DFT results

formula & space group & theory & mean electron mass [electron masses] \\
\hline
β-quartz GeO2 & P6222 & hybrid DFT (HSE06) & 0.39 \\